Crystal; Space group; Case; Method; Remark; Result
HfPTe; No. 12; neutral Hf vacancy, vs. pure elements, 30 atoms/cell; PBEsol; -; E_form 4.72 eV
CaPtAl; No. 189; (10-10) facet, t_film = 5.9 Å; vdW-DF-C09; doubtful; E_vac − E_F 2.31 eV
Sr3Mg3In8; No. 71; -; PBEsol; -; "density of states N(E) averaged over approximately E_F ± 0.4 eV 0.354 states/eV per atom; Hill shear modulus 23.11 GPa; VRH-averaged elastic modulus E 58.34 GPa; ν (Hill average) 0.262"
IrPt; No. 141; (001) facet, t_film = 15.5 Å; r2SCAN; -; "average nearest-neighbor distance 2.708 angstrom; extent of the slab's atomic coordinates along the surface normal 13.63 angstrom; shortest nearest-neighbor distance 2.642 angstrom"
CdHg2Te3; No. 6; Tl on the Hg site (site 3 of 4), site fraction 1/8; optB88-vdW; doubtful: it includes the strain energy of another functional's geometry; substitution energy 0.27 eV
AgZnAsO4; I-4; (100) surface, 7.5 Å film; LDA; -; electron affinity 5.77 eV
BaSrCu2S2F2; No. 99; neutral Cu vacancy, supercell size: 32 atoms; RS-DDH; -; computed ε(lowest unoccupied) − ε(highest occupied) 0.000 eV
Ir2Ni12CuAg; No. 65; -; r2SCAN; -; formation energy per atom 0.09 eV per atom